Simulation summary

Within r2SCAN+rVV10, double perovskite LiBa2ReO6 [Fm-3m] is found to have a calculated direct gap Eg^dir of 2.34 eV.

Within HSE06, ordered Mg0.75Hg0.25Te [P-43m, no. 215] is found to have a calculated direct gap Eg^dir of 1.97 eV, a mass per unit volume of 4.77 g/cc and an E_hull (compound itself excluded from the hull) of 8 meV/atom.

Within r2SCANh, Ga4GeSb2Se [I-42m, no. 121] is found to have a calculated direct gap Eg^dir of 0.79 eV, a mass per unit volume of 5.35 g/cc and an E_hull (compound itself excluded from the hull) of 28 meV/atom.

Mg3ZnS4 [I-42m] was studied in HSE06, where its calculated direct gap Eg^dir equals 4.20 eV.

Within HSE06, EuGd2Te4 [P2/m, no. 10] is found to have a calculated direct gap Eg^dir of 0.70 eV.

rhombohedral Ca3SiO5 was studied in HSE06, where its calculated direct gap Eg^dir equals 4.82 eV.

Within HSE06, Be2PN3 [Cmc21, no. 36] is found to have a calculated direct gap Eg^dir of 6.48 eV.

Within r2SCAN+U, ordered Sr0.25Ca0.75O [C2/m, no. 12] is found to have a calculated direct gap Eg^dir of 4.31 eV and a calculated fundamental gap including spin–orbit effects of 4.04 eV.

Within HSE06, GeS2F12 [Pnnm, no. 58] is found to have a calculated direct gap Eg^dir of 7.25 eV.

TiGeO4 [Cmmm] was studied in HSE06, where its calculated direct gap Eg^dir equals 2.97 eV, its calculated fundamental gap including spin–orbit effects equals 2.97 eV, its mass per unit volume equals 5.20 g/cc and its E_hull (compound itself excluded from the hull) equals 24 meV/atom.

Sr6HfO8 [Fm-3m, no. 225] was studied in HSE06, where its calculated direct gap Eg^dir equals 5.14 eV, its calculated fundamental gap including spin–orbit effects equals 5.10 eV, its mass per unit volume equals 5.33 g/cc and its E_hull (compound itself excluded from the hull) equals 11 meV/atom.

Within HSE06, Sc2(CN2)3 [R-3c, no. 167] is found to have a calculated direct gap Eg^dir of 4.69 eV.